compound & system & method & remark & ¹⁷O isotropic hyperfine coupling constant [MHz] & smallest-magnitude ¹⁷O A-tensor principal component [MHz] & principal ¹⁷O HFCC (middle in magnitude) [MHz] & ¹⁷O HFC tensor principal value of greatest magnitude [MHz] \\
\hline
a-InGaZnO$_4$ (cooling rate 270 K/ps) & O atom (neighbours Ga at 1.80 Å (which has 3 O), Zn at 1.94 Å (5 O), In at 2.11 Å (6 O); 2.75 Å from the defect) at an O vacancy (charge +1; the missing O was bonded to 1 In, 1 Ga and 2 Zn; nearest metals Ga at 1.8 Å, Zn at 2.1 Å, In at 2.3 Å, Zn at 2.7 Å and Ga at 3.5 Å) & LAK on r²SCAN geometries & not checked against measurements; a learned potential made the glass; it may ionize in a larger cell; this form is never the stable one in HSE06 & -48.3 & -33.9 & -34.2 & -76.8 \\